{"compound": "monoclinic hafnia", "space_group": "P21/c, #14", "system": "bromine atom occupying an oxygen lattice site, O site with 3 Hf ligands, mean bond length 2.08 Å, net spin moment 0 μB when the charge is +3 and 1 μB when it is +2", "method": "HSE06", "remark": "it has rearranged away from the named sites; a lower electronic state was found; one charge is never the lowest (negative U); the host also self-traps holes; such energies were too low in their lab check", "vertical photoionisation energy for hole release from charge state +3 [eV]": 4.13}